Calculated properties

According to scalar-relativistic MP2, an isolated neutral La–Lu atom pair (lowest-energy state found, with respect to the isolated atoms) (remark: not checked against measurements) has a two-body interaction energy at 2.4 Å separation of -1.224 eV and a two-body interaction energy at 2.6 Å separation of -1.538 eV.

According to scalar-relativistic MP2, an isolated neutral Mg–Ca atom pair (lowest-energy state found, with respect to the isolated atoms) (remark: not checked against measurements; less sure, as one determinant describes the pair poorly) has a two-body interaction energy at 2.8 Å separation of 1.110 eV and a two-body interaction energy at 3 Å separation of 0.752 eV.

At the scalar-relativistic MP2 level, an isolated neutral He–Cu atom pair (lowest-energy state found, with respect to the isolated atoms) (remark: not checked against measurements) shows a two-body interaction energy at 2 Å separation of 0.356 eV, a two-body interaction energy at 2.2 Å separation of 0.236 eV, a two-body interaction energy at 2.4 Å separation of 0.149 eV, a two-body interaction energy at 2.6 Å separation of 0.091 eV and a two-body interaction energy at 2.8 Å separation of 0.052 eV.

At the scalar-relativistic LDA level, an isolated neutral P–Hf atom pair (lowest-energy state found, with respect to the isolated atoms) (remark: not checked against measurements; lacks spin-orbit coupling, which matters here) shows a two-body interaction energy at 1.5 Å separation of 9.423 eV, a two-body interaction energy at 1.6 Å separation of 4.044 eV, a two-body interaction energy at 1.8 Å separation of -2.326 eV and a two-body interaction energy at 2 Å separation of -4.838 eV.